Simulation summary

h-BN (space group P63/mmc, #194), B-C pair (BN–CN), at the measured lattice, charge 0, spin 1/2, about C1 symmetry, nucleus: B with 2 N at 1.45 to 1.48 Å and 1 C at 1.61 Å, 3.36 Å from the atom with the most spin; PBEsol on HSE06 geometries; isotropic ¹¹B hyperfine coupling a 27.0 MHz; axial ¹¹B hyperfine coupling b (A∥ = a + 2b) 3.43 MHz; quadrupole coupling eQVzz/h of ¹¹B 3.22 MHz; net spin on the atom (in its Voronoi cell) 0.039 electrons